Q: What does DFT (r2SCAN) give for KBaNiUO$_6$(001) (space group No. 129) (on: anion)?
A: The anion-site hydrogen adsorption energy ΔE$_{ads}$ is -1.18 eV.

Task: estimate the DFT (r2SCAN) result for CsGaSe$_2$-mC64(001).
Answer: surface formation energy 0.2 J/m^2

Task: estimate the r²SCAN+rVV10 result for the (100) face of palladium phosphide sulfide (PdPS) (space group No. 60).
Answer: surface formation energy 0.2 J/m^2

Task: estimate the DFT (r2SCAN) result for Ni$_5$Zn$_3$Al$_2$ (space group No. 12) (remark: the magnetic order is undecided).
Answer: magnetization M 0.1 μB/atom